{"compound": "manganese tungsten boride MnWB4", "space_group": "Immm", "method": "OFR2", "theoretical band gap [eV]": 0.00}
{"compound": "molybdenum sulfide MoS3", "space_group": "Imma", "method": "PBEsol+DMFT", "theoretical band gap [eV]": 0.00}
{"compound": "Hf3TiIn", "space_group": "Imm2", "system": "+3% uniaxial strain along [100], other dimensions held", "method": "HSE06 hybrid DFT", "theoretical band gap [eV]": 0.00}
{"compound": "Ni4AgAl5", "space_group": "P4/mmm", "method": "HSE03", "theoretical band gap [eV]": 0.00}
{"compound": "Pd-Au-Cu-Sn compound PdAuCuSn2", "space_group": "P3m1", "method": "r2SCAN+rVV10", "theoretical band gap [eV]": 0.00}
{"compound": "potassium lanthanum lead fluoride KLaPbF6", "space_group": "P3", "method": "HSE06 hybrid DFT", "theoretical band gap [eV]": 6.53}
{"compound": "SrCaSb2O4Cl2", "space_group": "Amm2", "method": "evGW0@r2SCAN", "theoretical band gap [eV]": 5.15}
{"compound": "Cu2ZnPbSe4", "space_group": "I-4", "system": "at 4 GPa", "method": "HISS", "remark": "doubtful", "theoretical band gap [eV]": 0.62}
{"compound": "α-quartz SiO2", "method": "PBEsol+D3", "theoretical band gap [eV]": 5.86, "expt.": "band gap 9.0 eV (quartz, approximate)"}
{"compound": "lutetium hafnium oxide Lu2HfO5", "space_group": "C2/c", "system": "fixed Lu2TiO5 cell", "method": "HSE06 hybrid DFT", "theoretical band gap [eV]": 6.45}
{"compound": "Ca2SbBr", "space_group": "R-3m", "system": "fixed Sr2SbBr cell", "method": "WC", "theoretical band gap [eV]": 1.15}
{"compound": "TiTa4NbC6", "space_group": "P3m1", "method": "r2SCAN meta-GGA", "theoretical band gap [eV]": 0.00}
{"compound": "ordered Cs0.75Rb0.25Br", "space_group": "Cmmm", "system": "+2% [001] uniaxial strain", "method": "DD-RSH-CAM", "theoretical band gap [eV]": 7.57}
{"compound": "copper aluminum sulfide CuAlS2", "space_group": "P3m1", "method": "HSE06 hybrid DFT", "theoretical band gap [eV]": 2.36, "expt.": "CuAlS2 (chalcopyrite): band gap 3.5 eV (approximate)"}
{"compound": "gadolinium vanadium oxide GdVO4", "space_group": "P4/nbm", "system": "-1% [110] uniaxial strain", "method": "HSE06 hybrid DFT", "theoretical band gap [eV]": 3.79}
{"compound": "Ruddlesden-Popper SnBa2O4", "method": "mBJ", "theoretical band gap [eV]": 4.30}